We ran SevenNet-0 (machine-learned potential) on Lu3TiO (Pm-3m) and found that its shear modulus (Hill average) is 40.58 GPa, its Young's modulus (Hill average) is 103.6 GPa, its elastic constant C11 is 155.5 GPa, its elastic constant C12 is 38.21 GPa, its elastic constant C44 is 31.60 GPa and its highest zone-centre vibration of the computed cell is 348.8 cm⁻¹.
When VW (Cmmm) is calculated with MACE-MPA-0 (machine-learned potential), the shear modulus (Hill average) is 97.66 GPa, the Young's modulus (Hill average) is 262.8 GPa, the Poisson's ratio (Hill average) is 0.345, the longitudinal speed of sound in a polycrystal is 5.625 km/s, the transverse speed of sound in a polycrystal is 2.735 km/s and the elastic Debye temperature is 371.5 K.
We ran SevenNet-l3i5 (machine-learned potential) on RbClF (I4/mmm) and found that its shear modulus (Hill average) is 6.95 GPa, its Young's modulus (Hill average) is 18.41 GPa, its elastic constant C11 is 30.09 GPa, its elastic constant C12 is 11.33 GPa, its elastic constant C13 is 7.71 GPa and its elastic constant C33 is 44.05 GPa.
When In2GaPSb2 (I-4m2) is calculated with DFT (LDA), the shear modulus (Hill average) is 29.05 GPa, the Young's modulus (Hill average) is 74.32 GPa, the elastic constant C11 is 100.1 GPa, the elastic constant C12 is 25.34 GPa, the elastic constant C13 is 42.66 GPa and the elastic constant C33 is 83.57 GPa.
When Mn2Fe3Co3 (R-3m) is calculated with PET-OMat-S (machine-learned potential), the shear modulus (Hill average) is 110.1 GPa, the Young's modulus (Hill average) is 250.5 GPa, the elastic constant C11 is 297.8 GPa, the elastic constant C12 is 27.42 GPa, the elastic constant C13 is -4.02 GPa and the elastic constant C33 is 407.2 GPa.
When ScAuHg (P4/mmm) is calculated with PET-OMAD-S (machine-learned potential), the shear modulus (Hill average) is 32.35 GPa, the Young's modulus (Hill average) is 87.79 GPa, the elastic constant C11 is 120.2 GPa, the elastic constant C12 is 101.1 GPa, the elastic constant C13 is 79.44 GPa and the elastic constant C33 is 161.9 GPa.
When MgGa2Te4 (Ama2) is calculated with DFT (PBEsol), the shear modulus (Hill average) is 14.22 GPa, the Young's modulus (Hill average) is 36.60 GPa, the Poisson's ratio (Hill average) is 0.287, the longitudinal speed of sound in a polycrystal is 3.064 km/s and the transverse speed of sound in a polycrystal is 1.675 km/s.
We ran SevenNet-l3i5 (machine-learned potential) on Mg6S2SeTe3 (P3m1) and found that its shear modulus (Hill average) is 16.25 GPa, its Young's modulus (Hill average) is 42.87 GPa, its elastic constant C11 is 64.30 GPa, its elastic constant C12 is 32.13 GPa, its elastic constant C13 is 24.69 GPa and its elastic constant C33 is 64.58 GPa.
When CoNi2Ge4 (C2/m) is calculated with MACE-MPA-0 (machine-learned potential), the shear modulus (Hill average) is 48.97 GPa, the Young's modulus (Hill average) is 128.1 GPa, the Poisson's ratio (Hill average) is 0.308, the longitudinal speed of sound in a polycrystal is 4.801 km/s, the transverse speed of sound in a polycrystal is 2.531 km/s and the elastic Debye temperature is 345.6 K.
When Hf2RuPdBi2 (I-42d) is calculated with PET-MAD-S 1.6 (machine-learned potential), the shear modulus (Hill average) is 40.82 GPa, the Young's modulus (Hill average) is 110.6 GPa, the elastic constant C11 is 180.8 GPa, the elastic constant C12 is 99.82 GPa, the elastic constant C13 is 97.57 GPa and the elastic constant C33 is 189.6 GPa.
We ran MACE-MPA-0 (machine-learned potential) on Ba2AuN (R3m) and found that its shear modulus (Hill average) is 14.24 GPa, its Young's modulus (Hill average) is 37.78 GPa, its energy relative to the R-3m structure is 1.23 meV/atom, its Poisson's ratio (Hill average) is 0.327, its longitudinal speed of sound in a polycrystal is 2.828 km/s and its transverse speed of sound in a polycrystal is 1.434 km/s.
When PbO (Fm-3m) is calculated with AM05, the shear modulus (Hill average) is 40.49 GPa, the Young's modulus (Hill average) is 106.0 GPa, the elastic constant C11 is 168.2 GPa, the elastic constant C12 is 54.66 GPa, the elastic constant C44 is 32.21 GPa and the Poisson's ratio (Hill average) is 0.309.
We ran MACE-MPA-0 (machine-learned potential) on ZnSiPSb (Cc) (cell parameters taken from ZnSiPAs) and found that its shear modulus (Hill average) is 24.42 GPa, its Young's modulus (Hill average) is 68.70 GPa, its Poisson's ratio (Hill average) is 0.407, its longitudinal speed of sound in a polycrystal is 5.626 km/s, its transverse speed of sound in a polycrystal is 2.230 km/s and its elastic Debye temperature is 273.5 K.
We ran PET-OMat-S (machine-learned potential) on Hf5W4 (P-3m1) and found that its shear modulus (Hill average) is 42.29 GPa, its Young's modulus (Hill average) is 115.7 GPa, its elastic constant C11 is 215.2 GPa, its elastic constant C12 is 120.0 GPa, its elastic constant C13 is 106.5 GPa and its elastic constant C33 is 213.7 GPa.
We ran MACE-MPA-0 (machine-learned potential) on NaLaHf2O6 (P4/mmm) and found that its shear modulus (Hill average) is 79.46 GPa, its Young's modulus (Hill average) is 206.8 GPa, its elastic constant C11 is 318.4 GPa, its elastic constant C12 is 79.97 GPa, its elastic constant C13 is 108.8 GPa and its elastic constant C33 is 331.4 GPa.
When WCo3 (Pm-3n) is calculated with PET-OMat-S (machine-learned potential), the shear modulus (Hill average) is 40.49 GPa, the Young's modulus (Hill average) is 114.9 GPa, the elastic constant C11 is 398.7 GPa, the elastic constant C12 is 153.3 GPa, the elastic constant C44 is 14.90 GPa and the Poisson's ratio (Hill average) is 0.419.
We ran MACE-MPA-0 (machine-learned potential) on CrGa (P4/nmm) and found that its shear modulus (Hill average) is 49.05 GPa, its Young's modulus (Hill average) is 125.6 GPa, its elastic constant C11 is 149.4 GPa, its elastic constant C12 is 70.20 GPa, its elastic constant C13 is 73.62 GPa and its elastic constant C33 is 124.4 GPa.
We ran PET-OMat-S (machine-learned potential) on Zn4Hg2S5Se (P3m1) and found that its shear modulus (Hill average) is 22.44 GPa, its Young's modulus (Hill average) is 59.66 GPa, its elastic constant C11 is 86.00 GPa, its elastic constant C12 is 42.81 GPa, its elastic constant C13 is 37.81 GPa and its elastic constant C33 is 119.6 GPa.
When Ba3InO4F (I4/mcm) is calculated with SevenNet-l3i5 (machine-learned potential), the shear modulus (Hill average) is 23.34 GPa, the Young's modulus (Hill average) is 62.78 GPa, the elastic constant C11 is 94.18 GPa, the elastic constant C12 is 50.60 GPa, the elastic constant C13 is 47.59 GPa and the elastic constant C33 is 134.3 GPa.
We ran MACE-MPA-0 (machine-learned potential) on Y6HgIn5 (Cmmm) and found that its shear modulus (Hill average) is 19.70 GPa, its Young's modulus (Hill average) is 53.24 GPa, its Poisson's ratio (Hill average) is 0.351, its longitudinal speed of sound in a polycrystal is 3.565 km/s, its transverse speed of sound in a polycrystal is 1.708 km/s and its elastic Debye temperature is 191.1 K.
When Sr2ZrPdO6 (Fm-3m) is calculated with DFT (PBEsol), the shear modulus (Hill average) is 91.84 GPa, the Young's modulus (Hill average) is 233.6 GPa, the elastic constant C11 is 355.7 GPa, the elastic constant C12 is 77.91 GPa and the elastic constant C44 is 69.21 GPa.
We ran MACE-MPA-0 (machine-learned potential) on Mn3AuN (P-4m2) and found that its shear modulus (Hill average) is 71.74 GPa, its Young's modulus (Hill average) is 180.8 GPa, its Poisson's ratio (Hill average) is 0.260, its longitudinal speed of sound in a polycrystal is 4.718 km/s, its transverse speed of sound in a polycrystal is 2.685 km/s and its elastic Debye temperature is 382.5 K.
We ran PET-OMat-S (machine-learned potential) on CdPbTeO6 (P312) and found that its shear modulus (Hill average) is 44.54 GPa, its Young's modulus (Hill average) is 115.5 GPa, its elastic constant C11 is 178.0 GPa, its elastic constant C12 is 81.29 GPa, its elastic constant C13 is 59.66 GPa and its elastic constant C33 is 118.3 GPa.
We ran MACE-MPA-0 (machine-learned potential) on YSc2Se3 (P-3m1) and found that its shear modulus (Hill average) is 36.53 GPa, its Young's modulus (Hill average) is 93.65 GPa, its elastic constant C11 is 118.8 GPa, its elastic constant C12 is 38.40 GPa, its elastic constant C13 is 58.32 GPa and its elastic constant C33 is 96.12 GPa.
When MoCoPt6 (P4/mmm) is calculated with MACE-MPA-0 (machine-learned potential) (remark: not the ground state), the shear modulus (Hill average) is 98.87 GPa, the Young's modulus (Hill average) is 263.2 GPa, the highest zone-centre vibration of the computed cell is 181.7 cm⁻¹, the Poisson's ratio (Hill average) is 0.331, the longitudinal speed of sound in a polycrystal is 4.636 km/s and the transverse speed of sound in a polycrystal is 2.331 km/s.
We ran MACE-MPA-0 (machine-learned potential) on SrHfTeO6 (P312) and found that its shear modulus (Hill average) is 43.93 GPa, its Young's modulus (Hill average) is 113.2 GPa, its elastic constant C11 is 210.8 GPa, its elastic constant C12 is 100.7 GPa, its elastic constant C13 is 43.65 GPa and its elastic constant C33 is 94.83 GPa.
When WMo10 (C2/m) is calculated with PET-OMat-S (machine-learned potential), the shear modulus (Hill average) is 114.0 GPa, the Young's modulus (Hill average) is 297.0 GPa, the Poisson's ratio (Hill average) is 0.303, the longitudinal speed of sound in a polycrystal is 6.079 km/s, the transverse speed of sound in a polycrystal is 3.232 km/s and the elastic Debye temperature is 428.3 K.
When ordered Hf0.5Zr0.5Fe2 (P-3m1) is calculated with MACE-MPA-0 (machine-learned potential), the shear modulus (Hill average) is 58.47 GPa, the Young's modulus (Hill average) is 156.0 GPa, the elastic constant C11 is 237.6 GPa, the elastic constant C12 is 119.4 GPa, the elastic constant C13 is 110.3 GPa and the elastic constant C33 is 257.4 GPa.
We ran MACE-MPA-0 (machine-learned potential) on SrV2O5 (Pmmn) and found that its shear modulus (Hill average) is 35.60 GPa, its Young's modulus (Hill average) is 90.23 GPa, its Poisson's ratio (Hill average) is 0.267, its longitudinal speed of sound in a polycrystal is 5.370 km/s, its transverse speed of sound in a polycrystal is 3.027 km/s and its elastic Debye temperature is 412.1 K.
We ran SevenNet-0 (machine-learned potential) on NbPtNi2Al4 (R3m) and found that its shear modulus (Hill average) is 34.03 GPa, its Young's modulus (Hill average) is 95.85 GPa, its elastic constant C11 is 248.9 GPa, its elastic constant C12 is 157.4 GPa, its elastic constant C13 is 143.3 GPa and its elastic constant C33 is 197.3 GPa.
We ran rev-vdW-DF2 on SiCl3 (R-3) and found that its shear modulus (Hill average) is 4.51 GPa, its Young's modulus (Hill average) is 11.42 GPa, its elastic constant C11 is 17.86 GPa, its elastic constant C12 is 4.44 GPa and its elastic constant C13 is 2.03 GPa.
We ran EAM (force field) on Ni4Cu5 (I4/mmm) and found that its shear modulus (Hill average) is 70.91 GPa, its Young's modulus (Hill average) is 180.5 GPa, its elastic constant C11 is 246.3 GPa, its elastic constant C12 is 44.11 GPa, its elastic constant C13 is 105.4 GPa and its elastic constant C33 is 187.4 GPa.